First-principles data

pristine (001) facet of m-HfO2, O atom (in C5H7O2; bonded to C, and to 2 Hf of the surface) of reacted acetylacetone (enol) (split into C5H7O2 (on Hf) and H (on O)), areal coverage of 0.95 per square nanometer by r2SCAN+rVV10 (remark: the surface is metastable, as it has a lower form; other products may be lower) -> O–C bond length 1.29 Å, shortest O–Hf bond length to the surface 2.20 Å, longest O–Hf(surf) bond length 2.33 Å, vertical distance above the highest heavy atom of the adsorbate-free surface 0.5 Å
bare Si(100) p(2×2) surface with tilted dimers, O atom (bonded to C, and to Si of the surface) of intact adsorbed acetylacetone (enol), areal coverage of 0.85 per square nanometer by r2SCAN+rVV10 (remark: at best metastable, as a reacted form is lower) -> O–C bond length 1.38 Å, O–Si bond length to the surface 1.69 Å, vertical distance above the highest heavy atom of the adsorbate-free surface 1.3 Å
CH3-functionalized a-SiO2 with 4.1 Si-CH3 sites per nm², O atom (in CH2O2; bonded to C, and to Si of the surface) of reacted HCOOH (turned into C2H5O2 (with CH3 from the slab, on Si)), areal coverage of 0.69 per square nanometer by r2SCAN+rVV10 (remark: one small patch, and a learned potential made the glass; other products may be lower) -> O–C bond length 1.42 Å, O–Si bond length to the surface 1.63 Å, vertical distance above the highest heavy atom of the adsorbate-free surface -0.5 Å
bare Ru(0001) surface, O atom (in C5H7CuO2; bonded to C and Cu) of the adsorbed product of the step Cu(acac)2 → Cu(acac)* + acac*, areal coverage of 0.99 per square nanometer by r2SCAN+rVV10 (remark: the product may have lower forms) -> O–C bond length 1.26 Å, O–Cu bond length 1.90 Å, vertical distance above the highest heavy atom of the adsorbate-free surface 3.2 Å